Calculated properties

La₃InSe₂ (No. 71)
functional: r2SCAN+rVV10
colour CIELAB (L*): 67
colour CIELAB (a*): 3
colour CIELAB (b*): 9
colour CIELAB (C*): 9

Ba2Pd3In (R-3m)
functional: DFT-r2SCAN
field gradient Vzz (Ba): 4.39 ×10²¹ V/m²
field gradient's asymmetry (Ba): 0.00
quadrupole coupling size (Ba): 25.0 MHz
highest NQR line (Ba): 12.5 MHz
field gradient Vzz (Pd): -8.20 ×10²¹ V/m²
field gradient's asymmetry (Pd): 0.43

Zn₂Ge (No. 225)
functional: DFT-r2SCAN
volume: 17.7 Å³/atom

NdRhIn (No. 189)
functional: DFT-r2SCAN
field gradient Vzz (In): 2.83 ×10²¹ V/m²
field gradient's asymmetry (In): 0.39
quadrupole coupling size (In): 52.9 MHz
highest NQR line (In): 8.70 MHz